We ran r²SCAN+rVV10 on CuInGaPSe₂ (Imm2) and found that its formation energy from the elements is -0.49 eV per atom.
We ran r²SCANh on Sn₃GeS₄ (R3) and found that its formation energy from the elements is -0.40 eV per atom.